Calculated properties

Si dangling bond (backed by two Ge and one O) with added SH near the interface of HfO2/SiO2 on Si0.75Ge0.25(001) strained to Si, 0.4 Å into Si0.75Ge0.25 from interface 4, the lower-side (001) Si0.75Ge0.25–SiO2 interface
functional: HSE06
remark: one site in one model; shallow levels aren't counted; a lower structure may be missing
charge state with the lowest formation energy at every Fermi level in the Si0.75Ge0.25 gap: 0.00 e

Si monovacancy in the vicinity of the Si0.75Ge0.25(001)/SiO2 interface with Si0.75Ge0.25 biaxially strained to the Si lattice parameter, at a depth of 0.6 Å in the Si0.75Ge0.25 from interface 2, with 2 O + 2 Si as nearest neighbors
functional: TASK
remark: one site in one model; shallow levels aren't counted; includes a wider rearrangement of the stack
charge state with the lowest formation energy at every Fermi level in the Si0.75Ge0.25 gap: 0.00 e